DFT results

r2SCAN+rVV10 gives Ca2ZnSb (Amm2) a calculated band gap of 0.00 eV.